PBEsol with a finer k-mesh on r²SCAN+rVV10 geometries run on polar Pca2_1 Hf0.5Zr0.5O2(111) slab between the (0001) faces of two ruthenium electrodes shorted together, 6 cation planes thick, ordered alloy, hcp Ru strained to fit the film, abrupt single-domain model, polarization counted from cubic fluorite, with 1/4 O removed for each outermost cation at its top interface, polarized toward the top interface (remark: not checked against measurements; includes any change in the interface's reconstruction) finished: energy relative to the stoichiometric interface (O2 reference at 0 K, uncorrected) = 3.77 eV per O removed
PBEsol with a finer k-mesh on r²SCAN+rVV10 geometries run on polar Pca2_1 Hf0.5Zr0.5O2(001) slab between the (110) faces of two molybdenum electrodes shorted together, 8 cation planes thick, ordered alloy, bcc Mo strained to fit the film, abrupt single-domain model, polarization counted from cubic fluorite, with 1/2 O removed for each outermost cation at its top interface, polarized toward the top interface (remark: not checked against measurements; includes any change in the interface's reconstruction) finished: energy relative to the stoichiometric interface (O2 reference at 0 K, uncorrected) = 4.48 eV per O removed